AlOs (No. 221), Rh in solid solution, rich limits from the elemental reference phases or the onset of spontaneous vacancy formation, neglecting secondary compound phases / DFT (r2SCAN) (remark: this method missed its lab check) / equilibrium activation energy for diffusion by the Os vacancy mechanism, relative to its most stable site (Os-rich limit) 4.30 eV / equilibrium activation energy Q for diffusion via Os vacancies in the Al-rich limit, measured from its lowest-energy site 3.42 eV